First-principles data

DFT-r2SCAN predicts that La2In2Ge in Cmcm has a density of states within about 0.2 eV of the Fermi energy of 0.554 states/eV per atom.
MACE-MPA-0 (machine-learned potential) gives PtRu2Zr3 in P4/mmm an E_form of -0.72 eV/atom.
r2SCAN+D3(BJ) predicts that SnCdAs2 in Ama2 has an E_form of -0.15 eV/atom. Experimentally, SnCdAs2 (I-42d) has a formation enthalpy of -60.7 kJ/mol.
BEEF-vdW predicts that Ga2Ni3IrCo2 in P-4m2 has a theoretical electronic band gap of 0.00 eV.